First-principles data

With r²SCAN ΔSCF, we obtain for an O atom (neighbours Ga at 1.79 Å (which has 4 O), Ga at 1.82 Å (4 O), In at 2.55 Å (4 O); 2.3 Å from the defect) at an O vacancy (charge 0; the missing O was bonded to 2 In and 1 Ga; nearest metals In at 1.0 Å, In at 2.2 Å, Ga at 2.9 Å, Ga at 3.4 Å and Zn at 3.7 Å) in a-InGaZnO4 (cooling rate 270 K/ps) (remark: not checked against measurements; a learned potential made the glass; the structure isn't a minimum in HSE06) an O 1s core-level shift (CLS) from the mean O binding energy in the pristine film of -0.09 eV.

With LAK ΔSCF on r²SCAN geometries, we obtain for an O atom (neighbours Ga at 1.97 Å (which has 5 O), In at 2.17 Å (5 O), In at 2.32 Å (5 O), In at 2.33 Å (5 O)) in amorphous 2:2:1 indium-gallium-zinc oxide (quenched sample no. 6, free of defects) (remark: not checked against measurements; a learned potential made the glass) an O 1s core-level shift (CLS) from the mean O binding energy in the pristine film of -0.03 eV.

Calculations on an O atom (bonded to 2 Si at 1.65 Å with an angle of 129°; 2.7 Å from the defect's centre; 1.0 Å into the Si from the interface) at a Si dangling bond (backed by three Si, a centre of the Pb family) with added OH (charge 0; 0.3 Å into the Si from the interface) in a stack of SiO2 on Si(001) (model 3) with HSE06 ΔSCF (remark: atoms' shifts narrowly missed their lab check; one small model of the interface; includes a wider rearrangement of the stack; atoms move off their sites; includes this model's interface dipole) yield an O 1s XPS peak shift toward higher binding energy from the average position inside the amorphous SiO2 before the defect is introduced of -1.16 eV.

With PBEsol ΔSCF on r²SCAN+rVV10 geometries, we obtain for an O atom (bonded to Mo) of intact adsorbed MoOCl4 on OH-terminated amorphous SiO2 (4.1 OH nm⁻²) (surface coverage 0.69 nm⁻²) (remark: not checked against measurements; one small patch, and a learned potential made the glass; the surface is metastable, as it has a lower form) an O 1s core-level shift (CLS) from the line of O bound to Mo in gas-phase MoOCl4 of -1.19 eV.

With r²SCAN ΔSCF, we obtain for an O atom (neighbours Zn at 1.98 Å (which has 4 O), Zn at 2.04 Å (4 O), Zn at 2.15 Å (5 O), In at 2.29 Å (5 O), Zn at 2.29 Å (5 O)) in indium zinc oxide (amorphous, 1 In per 3 Zn) (quenched sample no. 2, free of defects) (remark: not checked against measurements; a learned potential made the glass) an O 1s core-level shift (CLS) from the mean O binding energy in the pristine film of -0.22 eV.

With PBEsol ΔSCF on HSE06 geometries, we obtain for an O atom (bonded to 2 Si at 1.60 to 1.69 Å with an angle of 140°; 3.3 Å from the defect's centre; 0.7 Å into the amorphous SiO2 from the Si/SiO2 interface at the channel's upper face) at a Si dangling bond (backed by three Si, a centre of the Pb family) (charge -1; 0.4 Å into the Si from the Si/SiO2 interface at the channel's upper face) in a stack of HfO2/SiO2 on Si(110) (remark: atoms' shifts narrowly missed their lab check; one small model of the interface) an E_B(O 1s) − mean E_B(O 1s, interior of defect-free a-SiO2 on the upper channel face) of -0.80 eV, an initial-state part of the O 1s shift (relative to the mean line inside the amorphous SiO2 on the channel's upper face without the defect) of -0.19 eV and a final-state (screening) part of the O 1s shift (relative to the mean line inside the amorphous SiO2 on the channel's upper face without the defect) of -0.61 eV.

With r²SCAN ΔSCF, we obtain for W on Hf's site in HfZrO4 in Pc (polar orthorhombic phase, Hf and Zr in alternate (001) planes, charge +2, atom: O with 1 W at 1.84 Å, 1 Hf at 2.32 Å and 1 Zr at 2.39 Å, 1.8 Å from the defect) (remark: such values missed their lab check) an O 1s BE shift referenced to the same crystallographic site in the pristine host of 1.27 eV, an O 1s BE shift referenced to the mean over O sites in the pristine host of 1.05 eV, an initial-state O 1s binding-energy shift with respect to the corresponding site in the pristine crystal of 1.67 eV and a final-state contribution to the O 1s core-level shift relative to the same site in the perfect crystal of -0.40 eV.

Calculations on Au on In's site in bixbyite In2O3 in Ia-3 (charge 0, on the In site with 6 O at 2.13 to 2.23 Å, atom: O with 1 Au at 1.99 Å and 3 In at 2.22 to 2.25 Å, 2.0 Å from the defect) with HSE06 ΔSCF on r²SCAN geometries (remark: such values missed their lab check) yield an O 1s BE shift vs. pristine crystal of 0.64 eV.

Calculations on an O atom (bonded to 3 Al at 1.76 to 1.95 Å; 2.6 Å from the defect's centre; 5.6 Å into the amorphous Al2O3 from the interface) at an O vacancy (charge 0; 4.5 Å into the amorphous Al2O3 from the interface) in a stack of Al2O3 film on a cation-terminated (001) In0.5Ga0.5As substrate with r²SCAN ΔSCF on HSE06 geometries (remark: atoms' shifts narrowly missed their lab check; one small model of the interface; the alloy is an ordered stand-in) yield an O 1s CLS vs. the same atom with the defect absent of -0.20 eV.